Computed values

cubic Ge [Fd-3m], under a constant hydrostatic tension of 2 GPa, in tension along [100], other stresses relaxed, stress and strain counted from the hydrostatic state / RPBE (remark: not checked against measurements) / ideal strength in tension (first peak of the true stress vs. strain curve) 11.8 GPa / nominal tensile strain at the stress maximum 27.5 %
OSG (SiCOH) with a Si-CH2-Si to Si-O-Si ratio of 1:3 (Si32C16O48H32 cell), reaction Si-O + HCl → Si-Cl + H-O of one molecule with one Si-O bond, at one 1.63 Å bond picked for a low product, with the attacked Si bonded to 3 O and 1 C, and the leaving O to 2 Si at an angle of 148° to the bond / PBE0-D3(BJ) on r2SCAN+rVV10 geometries (remark: barely checked against measurements; the glass is a bond-switching model; probably about 0.2 eV too low, to judge by coupled cluster on molecules) / transition-state energy relative to the gas-phase molecule and pristine glass 1.45 eV / E_a (from the molecule's lowest state next to the bond) 1.59 eV